Calculated properties

At the DFT (r2SCAN) level, an In atom (neighbours O at 2.05, 2.12, 2.18, 2.19 and 2.22 Å; nearest metal Zn at 3.06 Å; 4.6 Å from the defect) at an O vacancy holding one H (charge 0; as H on metal; the missing O was bonded to 3 In; nearest metals In at 2.1 Å, In at 2.1 Å, In at 2.2 Å, Zn at 2.9 Å and Ga at 3.5 Å) in a-InGaZnO₄ obtained at a quenching rate of 3 K ps⁻¹ (remark: a learned potential made the glass; it may ionize in a larger cell; this form is never the stable one in HSE06) shows a Ns↑ − Ns↓ in the atom's PAW sphere of 0.006 electrons, a p component of the local spin magnetization in the PAW sphere of 0.004 electrons and a d-projected spin population within the atomic PAW sphere of 0.001 electrons.